Relaxed structures from a DFT study of interstitial K in HfZrO4 (P-1)

They can include metastable forms and reference structures, such as a clean host or a free molecule. Learned potentials proposed many of the starting structures, and made any amorphous part.

A periodic cell (Hf12KO48Zr12, charge -1, atomic moments summing to 1.6 μB), relaxed in r2SCAN with forces of up to 0.12 eV/Å left:
73
Lattice="-6.0065 5.1987 -5.2178 -6.0416 -5.2094 -5.2139 -3.3502 0.0228 10.493" pbc="T T T"
O -8.523 -0.864 -7.039
Zr -10.309 0.203 -6.773
Hf -7.398 -2.396 -6.356
Hf -7.198 2.811 -6.073
O -8.975 1.702 -5.946
O -10.924 -1.288 -5.285
O -6.366 -3.95 -5.197
O -11.392 1.28 -5.1
O -6.19 1.262 -5.029
O -8.1 -1.773 -4.392
O -8.043 3.417 -4.308
Hf -9.822 -2.822 -4.11
Hf -9.796 2.35 -4.119
Zr -12.022 -0.228 -3.69
Zr -6.917 -0.242 -3.675
O -8.645 0.841 -3.385
O -10.442 -1.364 -2.694
O -5.3 -1.372 -2.746
O -5.297 3.759 -2.654
O -5.967 -3.815 -2.56
O -10.948 1.342 -2.465
O -5.818 1.312 -2.454
O -12.759 -0.879 -1.757
O -7.619 -0.864 -1.763
O -2.408 -0.78 -1.668
O -7.58 4.348 -1.731
Zr -14.506 0.209 -1.509
Zr -9.369 0.223 -1.47
Zr -4.19 0.207 -1.482
Hf -6.44 -2.399 -1.093
Hf -6.431 2.793 -1.055
O -8.174 -3.455 -0.814
O -8.197 1.755 -0.781
O -3.09 1.805 -0.823
O -10.019 -1.273 -0.102
O -4.852 -1.3 -0.106
O -5.354 1.271 0.125
O -10.554 1.32 0.216
O -12.297 -1.839 0.846
O -7.194 -1.748 0.789
O -7.189 3.449 0.848
Hf -8.904 -2.806 1.087
Hf -8.878 2.379 1.139
Zr -5.99 -0.236 1.499
Zr -11.165 -0.307 1.551
Zr -0.832 -0.205 1.583
O -13.131 0.665 1.663
O -7.773 -4.35 1.792
O -2.649 0.828 1.775
O -7.712 0.867 1.79
K -11.859 2.45 2.294
O -9.541 -1.384 2.513
O -4.41 -1.37 2.516
O -9.555 3.818 2.572
O -10.068 -3.822 2.722
O -4.937 1.348 2.736
O -9.929 1.313 2.853
O -6.759 -0.924 3.309
Zr -8.428 0.196 3.737
Zr -3.325 0.216 3.713
Hf -5.59 -2.338 4.139
Hf -5.556 2.803 4.144
O -7.333 -3.437 4.388
O -7.257 1.713 4.461
O -9.213 -1.267 5.112
O -4.009 -1.279 5.149
O -9.024 3.959 5.234
O -4.431 1.3 5.321
O -6.529 -1.455 5.804
Hf -8.213 -2.816 6.205
Hf -7.99 2.382 6.414
Zr -5.105 -0.113 6.746
O -6.836 0.905 7.12

A periodic cell (Hf12KO48Zr12, atomic moments summing to 0.8 μB), relaxed in r2SCAN with forces of up to 0.17 eV/Å left:
73
Lattice="-6.0065 5.1987 -5.2178 -6.0416 -5.2094 -5.2139 -3.3502 0.0228 10.493" pbc="T T T"
O -8.538 -0.872 -7.042
Zr -10.281 0.179 -6.741
Hf -7.396 -2.399 -6.352
Hf -7.187 2.813 -6.096
O -9.013 1.699 -5.98
O -10.918 -1.288 -5.306
O -6.372 -3.949 -5.181
O -11.382 1.272 -5.103
O -6.204 1.267 -5.033
O -8.109 -1.756 -4.406
O -8.046 3.424 -4.327
Hf -9.821 -2.821 -4.109
Hf -9.808 2.357 -4.115
Zr -12.031 -0.228 -3.68
Zr -6.916 -0.242 -3.674
O -8.637 0.862 -3.391
O -10.456 -1.364 -2.705
O -5.298 -1.397 -2.74
O -5.312 3.793 -2.666
O -5.871 -3.856 -2.505
O -10.949 1.346 -2.47
O -5.813 1.319 -2.459
O -12.768 -0.888 -1.757
O -7.635 -0.881 -1.779
O -2.41 -0.789 -1.674
O -7.601 4.329 -1.75
Zr -14.504 0.211 -1.507
Zr -9.373 0.228 -1.481
Zr -4.195 0.204 -1.484
Hf -6.457 -2.394 -1.091
Hf -6.438 2.79 -1.062
O -8.173 -3.466 -0.806
O -8.188 1.739 -0.77
O -3.08 1.791 -0.812
O -10.025 -1.276 -0.109
O -4.863 -1.303 -0.108
O -5.348 1.275 0.127
O -10.552 1.317 0.222
O -12.294 -1.833 0.848
O -7.207 -1.735 0.776
O -7.184 3.457 0.836
Hf -8.905 -2.805 1.094
Hf -8.87 2.375 1.143
Zr -11.165 -0.309 1.528
Zr -5.991 -0.235 1.501
Zr -0.86 -0.207 1.568
O -13.108 0.668 1.687
O -7.765 -4.336 1.802
O -7.699 0.882 1.807
O -2.616 0.859 1.791
K -11.843 2.455 2.282
O -9.569 -1.376 2.505
O -4.41 -1.363 2.513
O -9.56 3.823 2.564
O -10.067 -3.822 2.728
O -4.921 1.34 2.739
O -9.927 1.321 2.854
O -6.77 -0.941 3.305
Zr -8.419 0.199 3.741
Zr -3.33 0.213 3.724
Hf -5.591 -2.338 4.139
Hf -5.554 2.798 4.134
O -7.327 -3.445 4.405
O -7.256 1.712 4.478
O -9.212 -1.27 5.109
O -4.016 -1.276 5.153
O -9.037 3.956 5.236
O -4.434 1.304 5.33
O -6.527 -1.453 5.81
Hf -8.21 -2.813 6.2
Hf -7.993 2.381 6.415
Zr -5.105 -0.105 6.752
O -6.834 0.912 7.12

A periodic cell (Hf24KO96Zr24, charge +1), relaxed in r2SCAN:
145
Lattice="4.2063 -10.4216 -5.2528 -4.2767 -10.3946 5.2606 -6.9153 -0.0147 -10.4522" pbc="T T T"
Zr -3.61 -10.676 -14.159
O -2.537 -9.074 -12.977
O -4.328 -11.316 -12.25
O -4.288 -6.101 -12.257
Zr -0.954 -10.252 -11.994
Hf -3.158 -12.824 -11.546
Hf -3.132 -7.616 -11.549
O -4.849 -8.691 -11.25
O -4.85 -13.926 -11.237
O -6.804 -16.921 -10.581
O -1.582 -11.707 -10.577
O -6.681 -6.498 -10.562
O -6.703 -11.707 -10.546
O -6.666 -1.301 -10.542
O -2.042 -9.156 -10.359
O -4.123 -17.087 -9.87
O -3.907 -12.155 -9.653
O -3.876 -6.967 -9.646
Hf -5.832 -18.438 -9.481
Hf -0.48 -8.054 -9.371
Hf -5.601 -8.032 -9.351
Hf -5.6 -2.857 -9.353
Hf -5.624 -13.235 -9.348
Zr -7.868 -15.843 -8.911
Zr -2.703 -15.719 -8.948
Zr -7.814 -10.649 -8.901
Zr -2.722 -10.643 -8.934
Zr -2.683 -5.452 -8.938
Zr -7.814 -5.433 -8.941
O 0.705 -9.547 -8.654
O -4.427 -4.37 -8.652
O -4.418 -14.684 -8.593
O -4.444 -9.541 -8.633
O -6.242 -17.001 -7.957
O -1.126 -11.76 -7.962
O -1.101 -6.579 -7.958
O -6.244 -11.782 -7.93
O -6.236 -6.569 -7.932
O -6.241 -1.409 -7.92
O -6.756 -14.281 -7.708
O -1.614 -14.238 -7.738
O -6.741 -9.061 -7.676
O -1.618 -9.061 -7.734
O -6.727 -3.882 -7.701
O -8.594 -6.132 -7.119
O -8.544 -11.305 -6.971
O -3.434 -11.276 -7.008
O 1.71 -11.295 -7.025
O -3.409 -6.1 -7.011
O -3.362 -16.391 -6.893
Zr -0.035 -10.202 -6.75
Zr -5.143 -15.395 -6.701
Zr -5.165 -10.18 -6.71
Zr -5.124 -4.998 -6.729
Hf -7.386 -12.843 -6.303
Hf -2.267 -12.79 -6.301
Hf -2.234 -7.605 -6.308
Hf -7.4 -7.542 -6.312
Hf -2.125 -17.982 -6.079
O 1.134 -8.666 -6.052
O -3.957 -19.118 -5.977
O -9.115 -13.892 -6.005
O -3.99 -13.84 -6.008
O -9.122 -8.662 -6.009
O -3.982 -8.669 -5.996
O -3.939 -3.464 -6.026
O -5.824 -16.913 -5.319
O -0.633 -16.861 -5.271
O -5.83 -11.692 -5.317
O -0.683 -11.696 -5.34
O -5.84 -6.477 -5.289
O -0.676 -6.487 -5.338
O -6.286 -14.354 -5.086
O -1.169 -14.33 -5.114
O -1.16 -9.139 -5.112
O -6.25 -3.899 -5.093
O -1.133 -3.921 -5.109
O -6.337 -9.103 -4.985
O -8.115 -12.25 -4.378
O 2.127 -12.167 -4.433
O -3.003 -12.15 -4.4
O 2.135 -6.972 -4.42
O -2.983 -6.942 -4.405
O -2.968 -1.728 -4.416
O -2.991 -17.369 -4.327
Hf -4.716 -13.233 -4.112
Hf 0.408 -13.227 -4.144
Hf -4.652 -8.037 -4.081
Hf 0.416 -8.033 -4.135
Hf -4.672 -2.788 -4.124
Zr -1.81 -15.791 -3.657
Zr -6.968 -10.753 -3.708
Zr -1.787 -10.646 -3.697
Zr -1.787 -5.423 -3.699
O -8.875 -9.739 -3.529
O -3.56 -14.737 -3.406
O 1.57 -14.733 -3.439
O 1.579 -9.556 -3.439
O -3.495 -9.543 -3.404
O -3.526 -4.325 -3.422
K -7.633 -7.959 -2.943
O -0.258 -16.976 -2.706
O -5.364 -11.785 -2.699
O -0.208 -11.783 -2.718
O -5.362 -6.564 -2.679
O -0.213 -6.567 -2.726
O -0.732 -19.471 -2.468
O -5.874 -14.263 -2.463
O -0.727 -14.266 -2.479
O -0.71 -9.06 -2.483
O -0.696 -3.852 -2.496
O -5.715 -9.081 -2.364
O -2.56 -16.453 -1.757
O -7.677 -11.279 -1.775
O -2.503 -11.302 -1.779
O -2.52 -6.081 -1.784
Zr -4.298 -15.38 -1.482
Zr 0.866 -15.401 -1.518
Zr -4.213 -10.201 -1.461
Zr 0.867 -10.189 -1.506
Zr -4.233 -4.961 -1.507
Zr 0.887 -4.992 -1.521
Hf -1.444 -18.001 -1.106
Hf -1.355 -12.806 -1.058
Hf -1.342 -7.594 -1.078
Hf -1.323 -2.39 -1.074
Hf -6.491 -12.793 -1.048
O -3.089 -13.862 -0.778
O -3.053 -8.669 -0.755
O -3.046 -3.457 -0.798
O -4.928 -11.671 -0.068
O -0.373 -19.552 0.1
O -0.263 -14.344 0.135
O -0.252 -9.132 0.139
O -0.241 -3.921 0.114
O -5.343 -9.098 0.226
O -2.107 -12.145 0.841
O -2.075 -6.942 0.809
Hf -3.832 -13.213 1.119
Hf -3.755 -8.016 1.178
Zr -6.049 -10.618 1.587
O -2.672 -14.737 1.818
O -2.625 -9.543 1.846
O -4.461 -11.759 2.547
Zr -3.362 -10.204 3.751

A periodic cell (Hf24KO96Zr24, charge -1, atomic moments summing to 1.6 μB), relaxed in r2SCAN:
145
Lattice="4.2063 -10.4216 -5.2528 -4.2767 -10.3946 5.2606 -6.9153 -0.0147 -10.4522" pbc="T T T"
Zr -3.638 -10.669 -14.214
O -2.51 -9.064 -12.988
O -4.301 -11.3 -12.279
O -4.314 -6.103 -12.258
Zr -0.891 -10.138 -11.988
Hf -3.139 -12.799 -11.564
Hf -3.148 -7.622 -11.554
O -4.867 -13.861 -11.266
O -4.863 -8.7 -11.27
O -6.714 -11.696 -10.553
O -1.583 -11.699 -10.601
O -6.693 -6.515 -10.566
O -6.78 -1.351 -10.609
O -6.751 -16.858 -10.547
O -2.047 -9.146 -10.359
O -3.947 -17.261 -9.699
O -3.896 -12.153 -9.661
O -3.879 -7.002 -9.649
Hf -5.642 -18.321 -9.351
Hf -5.615 -13.228 -9.361
Hf -5.619 -8.047 -9.362
Hf -0.474 -8.046 -9.357
Hf -5.567 -2.929 -9.356
Zr -7.88 -15.82 -8.92
Zr -2.714 -15.828 -8.945
Zr -7.846 -10.663 -8.911
Zr -2.71 -10.642 -8.939
Zr -2.687 -5.468 -8.948
Zr -7.837 -5.442 -8.93
O -4.452 -9.556 -8.656
O 0.64 -9.584 -8.666
O -4.476 -4.479 -8.687
O -4.449 -14.724 -8.64
O -1.134 -11.783 -7.971
O -6.256 -6.587 -7.951
O -1.108 -6.579 -7.954
O -6.151 -1.321 -8.033
O -6.285 -16.944 -7.935
O -6.238 -11.784 -7.941
O -6.771 -14.271 -7.714
O -1.636 -14.26 -7.734
O -6.771 -9.072 -7.722
O -1.637 -9.063 -7.723
O -6.715 -3.835 -7.72
O -3.459 -16.513 -7.026
O -8.578 -11.331 -7.049
O -3.432 -11.289 -7.016
O 1.714 -11.283 -7.036
O -3.408 -6.101 -7.009
O -8.522 -6.013 -7.01
Zr -0.024 -10.2 -6.756
Zr -5.173 -15.403 -6.732
Zr -5.181 -10.196 -6.727
Zr -5.146 -5.019 -6.732
Hf -2.289 -18.009 -6.304
Hf -7.386 -12.843 -6.288
Hf -2.271 -12.803 -6.315
Hf -7.411 -7.588 -6.313
Hf -2.25 -7.615 -6.306
O -9.161 -8.522 -6.09
O -3.967 -3.472 -6.068
O -9.133 -13.892 -6.018
O -3.977 -13.888 -6.026
O -3.975 -8.675 -6.026
O 1.168 -8.675 -6.043
O -3.954 -19.109 -5.908
O -5.842 -16.92 -5.323
O -0.721 -16.894 -5.349
O -5.793 -11.698 -5.32
O -0.702 -11.7 -5.349
O -5.798 -6.487 -5.323
O -0.678 -6.494 -5.343
O -6.282 -14.39 -5.118
O -1.193 -14.35 -5.117
O -6.318 -9.129 -5.102
O -1.155 -9.141 -5.115
O -6.278 -3.925 -5.108
O -1.149 -3.941 -5.134
K -9.103 -10.543 -4.868
O -3.031 -17.346 -4.389
O -3.013 -12.17 -4.406
O 2.072 -12.164 -4.44
O -2.993 -6.969 -4.401
O 2.132 -6.951 -4.424
O -2.997 -1.77 -4.435
O -7.982 -12.424 -4.289
Hf 0.413 -8.028 -4.153
Hf -4.747 -13.241 -4.13
Hf 0.372 -13.234 -4.15
Hf -4.721 -8.02 -4.133
Hf -4.707 -2.808 -4.149
Zr -1.843 -15.832 -3.693
Zr -1.826 -10.64 -3.707
Zr -1.811 -5.435 -3.708
Zr -6.743 -10.624 -3.551
O 1.559 -14.732 -3.45
O -3.58 -14.75 -3.418
O -3.559 -9.562 -3.441
O 1.572 -9.545 -3.449
O -3.549 -4.343 -3.446
O -8.522 -9.187 -3.161
O -0.229 -16.93 -2.726
O -0.223 -11.771 -2.728
O -0.221 -6.572 -2.734
O -5.355 -6.547 -2.719
O -0.945 -19.355 -2.606
O -5.234 -11.837 -2.627
O -5.902 -14.288 -2.489
O -0.747 -14.248 -2.495
O -0.717 -9.054 -2.5
O -5.8 -9.009 -2.454
O -0.723 -3.884 -2.508
O -2.555 -16.473 -1.767
O -2.494 -11.25 -1.768
O -2.522 -6.068 -1.786
O -7.622 -11.244 -1.739
Zr -4.299 -15.392 -1.503
Zr 0.855 -15.369 -1.525
Zr -4.247 -10.185 -1.482
Zr 0.854 -10.194 -1.525
Zr -4.265 -4.98 -1.517
Zr 0.859 -5.003 -1.529
Hf -1.381 -17.987 -1.069
Hf -6.506 -12.807 -1.06
Hf -1.374 -12.791 -1.075
Hf -1.351 -7.596 -1.087
Hf -1.362 -2.413 -1.096
O -3.098 -13.869 -0.808
O -3.074 -8.627 -0.817
O -3.09 -3.468 -0.801
O -4.936 -11.685 -0.082
O -0.291 -19.542 0.102
O -0.277 -14.31 0.122
O -5.39 -9.121 0.104
O -0.271 -9.133 0.112
O -0.26 -3.961 0.108
O -2.143 -12.149 0.806
O -2.109 -6.932 0.816
Hf -3.862 -13.226 1.089
Hf -3.858 -7.966 1.068
Zr -6.073 -10.618 1.529
O -2.708 -9.53 1.726
O -2.693 -14.737 1.808
O -4.511 -11.827 2.5
Zr -3.596 -10.142 3.48

A periodic cell (Hf24KO96Zr24, charge -2, atomic moments summing to 0.8 μB), relaxed in r2SCAN:
145
Lattice="4.2063 -10.4216 -5.2528 -4.2767 -10.3946 5.2606 -6.9153 -0.0147 -10.4522" pbc="T T T"
Zr -3.62 -10.682 -14.208
O -2.507 -9.066 -12.983
O -4.287 -11.306 -12.266
O -4.3 -6.115 -12.25
Zr -0.885 -10.149 -11.989
Hf -3.122 -12.803 -11.551
Hf -3.133 -7.63 -11.545
O -4.857 -13.854 -11.261
O -4.85 -8.708 -11.261
O -1.566 -11.707 -10.587
O -6.678 -6.525 -10.559
O -6.768 -1.377 -10.576
O -6.739 -16.852 -10.537
O -6.707 -11.701 -10.546
O -2.033 -9.154 -10.351
O -3.929 -17.276 -9.675
O -3.882 -12.159 -9.649
O -3.871 -7.011 -9.637
Hf -5.635 -18.332 -9.356
Hf -5.605 -13.231 -9.356
Hf -5.61 -8.06 -9.354
Hf -5.559 -2.924 -9.35
Hf -0.449 -8.061 -9.347
Zr -7.866 -15.828 -8.911
Zr -2.701 -15.831 -8.937
Zr -7.857 -10.674 -8.898
Zr -2.688 -10.649 -8.926
Zr -2.675 -5.479 -8.939
Zr -7.824 -5.447 -8.92
O -4.439 -9.567 -8.651
O 0.648 -9.596 -8.654
O -4.465 -4.485 -8.678
O -4.442 -14.731 -8.637
O -1.113 -11.796 -7.956
O -6.137 -1.324 -8.016
O -6.271 -16.95 -7.931
O -6.218 -11.79 -7.937
O -6.245 -6.593 -7.947
O -1.096 -6.592 -7.947
O -6.762 -14.278 -7.706
O -1.627 -14.269 -7.722
O -6.762 -9.079 -7.715
O -1.633 -9.077 -7.715
O -6.7 -3.832 -7.714
O -8.58 -11.379 -7.078
O -3.447 -16.512 -7.017
O -3.419 -11.298 -7.008
O 1.788 -11.253 -6.99
O -3.396 -6.107 -6.995
O -8.493 -5.984 -6.991
Zr 0.011 -10.204 -6.754
Zr -5.162 -15.411 -6.723
Zr -5.174 -10.208 -6.723
Zr -5.137 -5.023 -6.724
Hf -2.274 -18.019 -6.301
Hf -7.383 -12.852 -6.286
Hf -2.259 -12.811 -6.307
Hf -7.413 -7.594 -6.306
Hf -2.237 -7.63 -6.3
O -9.18 -8.469 -6.099
O -3.958 -3.475 -6.069
O -9.117 -13.919 -6
O -3.971 -13.891 -6.022
O -3.97 -8.682 -6.025
O 1.187 -8.675 -6.026
O -3.948 -19.108 -5.915
O -5.834 -16.925 -5.319
O -0.711 -16.896 -5.343
O -5.794 -11.708 -5.316
O -0.689 -11.709 -5.341
O -5.785 -6.492 -5.312
O -0.669 -6.506 -5.334
O -6.272 -14.398 -5.105
O -1.186 -14.358 -5.109
O -1.14 -9.151 -5.111
O -6.321 -9.139 -5.105
O -1.137 -3.961 -5.129
O -6.269 -3.934 -5.103
K -9.086 -10.519 -4.954
O -3.024 -17.34 -4.391
O -3.003 -12.18 -4.398
O 2.083 -12.18 -4.422
O -2.981 -7 -4.39
O 2.14 -6.948 -4.409
O -2.959 -1.823 -4.404
O -7.991 -12.413 -4.287
Hf -4.741 -13.252 -4.114
Hf 0.38 -13.236 -4.142
Hf -4.721 -8.031 -4.132
Hf 0.431 -8.04 -4.146
Hf -4.671 -2.808 -4.144
Zr -1.833 -15.837 -3.685
Zr -1.817 -10.647 -3.702
Zr -1.802 -5.456 -3.698
Zr -6.747 -10.638 -3.546
O -3.57 -14.756 -3.412
O 1.577 -14.73 -3.449
O -3.556 -9.576 -3.442
O 1.584 -9.556 -3.439
O -3.554 -4.385 -3.448
O -8.529 -9.224 -3.175
O -0.191 -16.884 -2.733
O -0.208 -11.774 -2.721
O -5.347 -6.555 -2.713
O -0.21 -6.599 -2.724
O -1.011 -19.243 -2.648
O -5.223 -11.846 -2.617
O -5.893 -14.3 -2.477
O -0.736 -14.242 -2.493
O -0.709 -9.069 -2.495
O -5.801 -9.009 -2.466
O -0.746 -3.968 -2.489
O -2.539 -16.474 -1.767
O -2.48 -11.254 -1.766
O -2.522 -6.091 -1.777
O -7.61 -11.247 -1.722
Zr -4.29 -15.405 -1.499
Zr 0.863 -15.366 -1.522
Zr -4.244 -10.192 -1.476
Zr 0.865 -10.203 -1.516
Zr -4.258 -4.99 -1.514
Zr 0.869 -5.021 -1.52
Hf -1.357 -17.983 -1.064
Hf -1.369 -12.795 -1.071
Hf -1.336 -7.611 -1.08
Hf -1.34 -2.451 -1.084
Hf -6.491 -12.804 -1.03
O -3.082 -13.89 -0.813
O -3.052 -8.636 -0.807
O -3.093 -3.47 -0.805
O -4.896 -11.69 -0.071
O -0.297 -19.559 0.101
O -0.267 -14.314 0.129
O -5.367 -9.112 0.083
O -0.259 -9.138 0.117
O -0.25 -3.975 0.113
O -2.143 -12.158 0.796
O -2.089 -6.935 0.826
Hf -3.856 -13.256 1.093
Hf -3.852 -7.958 1.073
Zr -5.983 -10.596 1.579
O -2.705 -9.529 1.736
O -2.681 -14.75 1.824
O -4.442 -11.971 2.567
Zr -3.708 -10.185 3.411

A periodic cell (Hf24KO96Zr24, atomic moments summing to 0.8 μB), relaxed in r2SCAN with forces of up to 0.11 eV/Å left:
145
Lattice="4.2063 -10.4216 -5.2528 -4.2767 -10.3946 5.2606 -6.9153 -0.0147 -10.4522" pbc="T T T"
Zr -3.644 -10.664 -14.216
O -2.518 -9.064 -12.991
O -4.309 -11.3 -12.286
O -4.324 -6.099 -12.262
Zr -0.9 -10.135 -11.989
Hf -3.147 -12.798 -11.571
Hf -3.161 -7.621 -11.558
O -4.874 -13.869 -11.271
O -4.872 -8.697 -11.274
O -6.768 -16.862 -10.557
O -6.72 -11.697 -10.561
O -1.589 -11.7 -10.607
O -6.701 -6.508 -10.574
O -2.053 -9.146 -10.363
O -3.97 -17.262 -9.727
O -3.907 -12.156 -9.668
O -3.889 -6.997 -9.655
Hf -5.622 -13.229 -9.364
Hf -5.624 -8.048 -9.367
Hf -0.49 -8.035 -9.361
Hf -5.57 -2.932 -9.355
Hf -5.66 -18.316 -9.347
Zr -2.729 -15.841 -8.953
Zr -2.694 -5.468 -8.957
Zr -7.89 -15.816 -8.925
Zr -7.844 -10.658 -8.926
Zr -2.721 -10.644 -8.95
Zr -7.844 -5.439 -8.939
O -4.457 -9.556 -8.66
O 0.659 -9.559 -8.659
O -4.483 -4.476 -8.684
O -4.457 -14.729 -8.647
O -1.138 -11.779 -7.98
O -6.266 -6.588 -7.956
O -1.119 -6.573 -7.962
O -6.16 -1.32 -8.046
O -6.301 -16.943 -7.937
O -6.26 -11.781 -7.944
O -6.773 -14.273 -7.717
O -1.644 -14.266 -7.742
O -6.77 -9.079 -7.722
O -1.635 -9.066 -7.729
O -6.723 -3.839 -7.723
O 1.686 -11.295 -7.062
O -3.469 -16.527 -7.036
O -8.603 -11.329 -7.044
O -3.439 -11.293 -7.026
O -3.418 -6.101 -7.019
O -8.541 -6.03 -7.026
Zr -0.041 -10.2 -6.753
Zr -5.176 -15.406 -6.738
Zr -5.179 -10.198 -6.73
Zr -5.155 -5.023 -6.731
Hf -2.299 -18.014 -6.305
Hf -7.384 -12.85 -6.287
Hf -2.275 -12.806 -6.324
Hf -7.418 -7.589 -6.328
Hf -2.257 -7.609 -6.313
O -9.179 -8.548 -6.116
O -3.974 -3.474 -6.066
O -9.132 -13.888 -6.015
O -3.98 -13.89 -6.032
O -3.979 -8.681 -6.028
O 1.158 -8.677 -6.048
O -3.953 -19.124 -5.894
O -0.727 -16.9 -5.356
O -0.709 -11.7 -5.354
O -0.686 -6.491 -5.35
O -5.847 -16.924 -5.332
O -5.806 -11.697 -5.325
O -5.815 -6.495 -5.333
O -6.283 -14.392 -5.126
O -1.196 -14.35 -5.125
O -6.334 -9.127 -5.105
O -1.162 -9.14 -5.118
O -6.289 -3.928 -5.111
O -1.155 -3.936 -5.139
K -9.091 -10.546 -4.831
O 2.074 -12.16 -4.454
O -3.042 -17.344 -4.397
O -3.017 -12.168 -4.414
O -3.005 -6.963 -4.411
O 2.125 -6.952 -4.434
O -3.007 -1.767 -4.435
O -7.97 -12.43 -4.282
Hf 0.368 -13.235 -4.156
Hf 0.401 -8.023 -4.154
Hf -4.746 -13.241 -4.14
Hf -4.726 -8.026 -4.138
Hf -4.73 -2.82 -4.149
Zr -1.848 -15.832 -3.702
Zr -1.829 -10.641 -3.712
Zr -1.82 -5.433 -3.718
Zr -6.769 -10.616 -3.557
O 1.551 -14.733 -3.455
O 1.566 -9.542 -3.454
O -3.58 -14.746 -3.423
O -3.558 -9.559 -3.437
O -3.554 -4.335 -3.447
O -8.522 -9.154 -3.148
O -0.254 -16.956 -2.731
O -0.232 -11.773 -2.733
O -5.365 -6.559 -2.725
O -0.228 -6.561 -2.74
O -0.849 -19.414 -2.558
O -5.27 -11.821 -2.647
O -5.908 -14.275 -2.501
O -0.753 -14.254 -2.5
O -0.724 -9.051 -2.503
O -0.724 -3.848 -2.522
O -5.798 -9.032 -2.443
O -2.57 -16.477 -1.775
O -2.508 -11.261 -1.774
O -2.527 -6.066 -1.795
O -7.638 -11.247 -1.737
Zr -4.311 -15.386 -1.512
Zr 0.844 -15.372 -1.531
Zr -4.241 -10.185 -1.477
Zr 0.85 -10.193 -1.53
Zr -4.271 -4.984 -1.521
Zr 0.856 -4.991 -1.538
Hf -1.406 -17.983 -1.071
Hf -6.517 -12.812 -1.074
Hf -1.374 -12.798 -1.082
Hf -1.355 -7.588 -1.095
Hf -1.377 -2.404 -1.107
O -3.105 -13.867 -0.807
O -3.082 -8.631 -0.816
O -3.091 -3.471 -0.804
O 0.141 -1.323 -0.189
O -4.954 -11.686 -0.092
O -0.285 -19.544 0.095
O -0.283 -14.31 0.119
O -5.394 -9.125 0.131
O -0.279 -9.133 0.108
O -0.264 -3.95 0.102
O -2.142 -12.143 0.802
O -2.116 -6.929 0.805
Hf -3.861 -13.218 1.078
Hf -3.852 -7.971 1.07
Zr -6.129 -10.624 1.495
O -2.698 -9.527 1.736
O -2.698 -14.727 1.802
O -4.532 -11.751 2.464
Zr -3.545 -10.161 3.523
